We ran DD-RSH-CAM on a Sb-on-Se substitution (SbSe) in GeAsSe [Pnna] and found that its d<sub>min</sub>(Sb–Ge), q = +1 is 2.68 Å, its Sb off-site displacement, q = +1 is 0.75 Å, its d<sub>min</sub>(Sb–Ge), q = 0 is 2.60 Å, its Sb off-site displacement, q = 0 is 0.39 Å, its d<sub>min</sub>(Sb–Ge), q = -1 is 2.57 Å and its Sb off-site displacement, q = -1 is 0.36 Å. We ran HSE06 hybrid DFT on a Sb-on-Si substitution (SbSi) in zinc-blende Ge<sub>0.5</sub>Si<sub>0.5</sub> and found that its d<sub>min</sub>(Sb–Ge), q = +1 is 2.58 Å and its Sb off-site displacement, q = +1 is 0.03 Å.